r2SCAN meta-GGA run on Nb5Si3 (space group P63/mcm), Gd substituting for Nb (8-fold site), 1 in 20 finished: substitutional energy = 2.40 eV
DFT-LDA run on Mg4STe3 (space group No. 25), substitutional P impurity at the S site, 1 in every 4 substituted finished: total spin moment m_s of the cell = 1 μ_B, highest spin moment of any atom = 0.653 μ_B
r2SCAN meta-GGA run on In3CuNi (space group No. 156), substitutional Zn impurity at the In site (next to 3 Cu, 6 In and 2 Ni), 1 in every 18 substituted finished: DOS within ~0.4 eV of E_F = 0.232 states/eV per atom
DFT (PBEsol) run on Ti2SrBaO6 (space group No. 225) finished: highest zone-center phonon frequency of the computed cell = 787.4 cm^-1
DFT (PBEsol) run on HgMg3S4 (space group No. 31), substitutional Bi impurity at the Mg site (site 2 of 2), 1 in every 12 substituted finished: total spin moment m_s of the cell = 1 μ_B, highest spin moment of any atom = 0.266 μ_B
DFT-LDA run on Pb5S3Se2 (space group No. 12), (110) face, 8.0 Å thick film finished: VBM depth below vacuum = 4.88 eV
PBEsol+DMFT run on Al2ScLa (space group No. 225), substitutional Ti impurity at the Sc site, 1 in every 8 substituted finished: largest persistent d-electron local moment in the paramagnet = 0.517 μ_B, largest instantaneous d-shell moment m_inst = 1.740 μ_B
DFT (PBEsol) run on Bi2FeMgO6 (space group No. 146), substitutional Sb impurity at the Bi site (site 2 of 2), 1 in every 8 substituted (remark: doubtful: the cells may differ in a second way, such as a distortion that only some of them made, so their differences needn't come from the stated change) finished: substitutional energy = 1.44 eV